Simulation summary

Be3ZnTe3S (Ima2)
functional: DFT-r2SCAN
formation energy: -0.6 eV per atom

CsGaO2 (Fd-3m)
functional: DFT-PBEsol
formation energy: -1.8 eV per atom

BaSrAl4S4Se4 (C222)
functional: DFT (LDA)
remark: doubtful: it includes the strain energy of another functional's geometry
formation energy: -1.5 eV per atom

TaNbPtCo3 (R3m)
functional: TPSS
remark: doubtful: it includes the strain energy of another functional's geometry
formation energy: -0.2 eV per atom

CrIr2 (Cmcm)
functional: DFT (LDA)
remark: doubtful: it includes the strain energy of another functional's geometry
formation energy: -0.2 eV per atom

VWTiHf2N5 (Imm2)
functional: MACE-MPA-0 (machine-learned potential)
formation energy: -1.3 eV per atom

RbPtO6I (P312)
functional: DFT-PBEsol
formation energy: -0.9 eV per atom

CsLiWO4 (I-4)
functional: DFT-r2SCAN
formation energy: -2.4 eV per atom

MnPbSb2O8 (Cmmm)
functional: r2SCAN+rVV10
formation energy: -1.6 eV per atom

LaCoAlGa (Cmc21)
functional: DFT-r2SCAN
formation energy: -0.5 eV per atom

InSbTe2 (P4/mmm)
functional: MACE-MPA-0 (machine-learned potential)
formation energy: -0.2 eV per atom

La2Cu3Al4Ge (P-4m2)
functional: DFT-PBEsol
formation energy: -0.5 eV per atom